Simulation summary

According to PET-OMat-S (machine-learned potential), WTaC2 (space group R-3m) (+3.6% uniaxial strain parallel to [0001]) has an average volume per atom of 11.0 A^3/atom. According to SevenNet-l3i5+D3(BJ) (machine-learned potential), BiSb3Te6 (space group R3m) (-0.5% uniaxial strain parallel to [1-100]) has an average volume per atom of 31.9 A^3/atom. According to GGA-PBEsol, rock-salt lithium chloride (biaxially strained by +4.5% in the (110) plane) (remark: doubtful) has a hole effective mass (harmonic mean over directions) of 1.100 m0. At the GGA-PBE level, W4TaN5 (space group P-6m2) shows a N(E) within ~0.2 eV of E_F of 0.450 states/eV per atom.